Computed values

[rev-vdW-DF2] reaction Ru(EtCp)2* + O* → Ru(EtCp)* + cyclo[C(CH2CH3)(O)CHCHCHCH]* on Ru(10-15) (remark: this method missed its lab check; a much lower path may exist; only an estimate, as no saddle converged): energy barrier measured from the isolated adsorbed reactants = 1.53 eV
[RPBE//rev-vdW-DF2] c-[CCCH2CHCHCCHCH]* + O* → c-[CCCHCHCCHCHCH]* + OH* on Rh(111): energy barrier measured from the isolated adsorbed reactants = 1.22 eV
[optB88-vdW//rev-vdW-DF2] HCOOH* + F* -> HCOO* + HF* on Mo (321) (remark: the same calculation in rev-vdW-DF2 missed its lab check): energy barrier measured from the isolated adsorbed reactants = 0.76 eV
[RPBE//rev-vdW-DF2] reaction Ir(Me-amd)(CO)2* + O* → Ir(CO)2* + CH3NC(CH3)(O)NCH3* on Ir(111), Me-amd: N,N'-dimethylacetamidinate (remark: only an estimate, as no saddle converged; further bonds break past the saddle): energy barrier measured from the isolated adsorbed reactants = 1.86 eV
[r²SCAN+rVV10//rev-vdW-DF2] NbBr5(a) + Si(a) → NbBr4(a) + SiBr(a) on NbSi2(10-12) (Si-terminated) (remark: the same calculation in rev-vdW-DF2 missed its lab check; further bonds break past the saddle): energy barrier measured from the isolated adsorbed reactants = 0.48 eV